Computed values

In_Zn in Zn₂Sn₂NAs₃ in C2, no. 5 (on 1 of 8 sublattice sites) was studied in MS0, where its theoretical gap between filled and empty levels equals 0.000 eV.

Within GGA-PBEsol, a thin film exposing the (010) face of Mn₂Ir (roughly 7 angstroms thick) (remark: not the ground state; doubtful) is found to have a density of states within about 0.2 eV of the Fermi level of 1.048 states/eV per atom, a spin polarisation near the Fermi level of -6.81 % and a largest spin moment on one atom of 3.394 μB.

Within r²SCAN, Ga_S (site 3 of 8) in AsS₂ in P2₁, no. 4 (on 1 of 16 sublattice sites) (remark: doubtful: it includes the strain energy of another functional's geometry) is found to have a substitution energy of 0.58 eV.

Within HSE, the (11-20) surface of Ga3Al2P3Sb2 in R3m (6.1 Å film) is found to have a theoretical smallest direct gap of 0.801 eV.

Within HISS, the (100) surface of LaPtGe3 in I4mm (6.7 Å film) is found to have a density of states within about 0.2 eV of the Fermi level of 0.391 states/eV per atom.

C_N in La₂NiN₂ in I4/mmm, no. 139 (on 1 of 10 sublattice sites) was studied in rev-vdW-DF2+U (remark: doubtful: the average over energy may be far from the value at the Fermi level itself, and can even change the other way), where its density of states within about 0.4 eV of the Fermi level equals 0.324 states/eV per atom.

A sheet of BaPb2C2O6F2 in R-3m (2 layers) was studied in BEEF-vdW, where its ionization energy equals 5.47 eV.

A (110) slab of clinopyroxene NaFeGe₂O₆ (13.1 Å thick) was studied in GGA-PBEsol (remark: not the ground state), where its net moment equals 0.50 μB/atom.

The (100) surface of Ir4Ni5 in I4/mmm (7.8 Å film) was studied in r²SCAN, where its density of states within about 0.2 eV of the Fermi level equals 1.155 states/eV per atom, its spin polarisation near the Fermi level equals -21.18 % and its largest spin moment on one atom equals 0.994 μB.

Sc₂InGaO₆ in R3̄, no. 148 was studied in WC (remark: doubtful: it includes the strain energy of another functional's geometry), where its energy of mixing from ScInO3 and ScGaO3 in the R-3 structure equals 2.731 meV/atom.

Ta2SbO7F in Cmmm was studied in LDA, where its mean electron mass equals 0.30 m_e.

Within r²SCAN, V_As⁰ in skutterudite LaOs₄As₁₂ (34-atom host supercell) is found to have a mean outward shift of the defect site's first shell of neighbours of 0.137 Å and a largest shift of a host atom of 0.227 Å.

V_S⁰ in Sc₂TeS in P6₃/mmc, no. 194 (32-atom host supercell) was studied in HSE12s, where its density of states within about 0.4 eV of the Fermi level equals 0.415 states/eV per atom.

Ti₄C₃S in P6₃/mmc, no. 194 was studied in HSE, where its density of states within about 0.4 eV of the Fermi level equals 0.211 states/eV per atom.

Mn substituting for Cr in Ti2CrIr in P4/mmm (25% Mn) was studied in GGA-PBEsol (remark: doubtful), where its net spin moment of the cell equals 0.793 μB and its largest spin moment on one atom equals 0.316 μB.

Within HSE, a (100) slab of Sc₄FeRh₃ in I4/mmm, no. 139 (11.2 Å thick) (remark: doubtful: it includes the strain energy of another functional's geometry) is found to have a surface energy of 1.58 J/m2.